Calculated properties

gas-phase reaction CH3CH2NH2 → CH2NH2 + CH3
functional: a collision-limit estimate on ωB97M-V//PBE0-D3(BJ) with Lindemann falloff
remark: not checked against measurements
log10(k_max / s⁻¹) at 300 °C in 100 Pa N2, with k_max an upper bound on the rate constant: -12.7

wet-chemical oxidation of the Ge–Ge bond in the germanium model Ge(GeH3)(OH)2-GeH3 with aqueous Br2 as the oxidant, oxidation by a one-step mechanism, 1 mol dm⁻³ etchant, 3 explicit water molecules added
functional: PBE0-D3(BJ)/SMD//B3LYP-D4
remark: this method missed its lab check; ωB97M-V's barriers for Ge and SiGe are far above those from measured etch rates
Gibbs energy of activation at 25 °C taken as the largest increase from the reactants or any preceding minimum: 54.3 kJ mol⁻¹
log10 of the pseudo-first-order Eyring rate constant per bond in s⁻¹ at 25 °C and 1 mol/L etchant: 3.3

the reaction MoCp2Cl2(g) + 2 SiH(CH3)3(g) → Mo(s) + 2 SiCl(CH3)3(g) + 2 CpH(g)
functional: CCSD(T) with measured sublimation enthalpies
reaction enthalpy at 298 K: -1.28 eV

cubic PtAl2 (Fm-3m, #225), zinc diffusion by exchange with a vacancy, Al-site species + V_Al pair, chemical-potential range cut off by elemental precipitation or spontaneous vacancies, stability against other compounds not imposed
functional: PBEsol on r2SCAN geometries
remark: the same calculation in r2SCAN missed its lab check; diffusion in real samples may be far faster
diffusion activation energy at the equilibrium vacancy concentration under Pt-rich conditions: 2.12 eV
diffusion activation energy at the equilibrium vacancy concentration under Al-rich conditions: 3.42 eV